compound  case  theory  remark  isotropic ¹⁷⁷Hf hyperfine coupling a [MHz]  axial ¹⁷⁷Hf hyperfine coupling b (A∥ = a + 2b) [MHz]
baddeleyite-type HfO2  Zr-on-Hf substitution next to a N-on-O substitution, charge 0, spin 1/2, on the O site with 3 Hf at a mean 2.08 Å, about C1 symmetry, nucleus: Hf with 6 O at 2.06 to 2.26 Å and 1 N at 2.11 Å, 2.11 Å from the atom with the most spin  PBEsol on HSE06 geometries  this charge is never the stable one; the isotropic part lacks core polarization  -18.6  1.44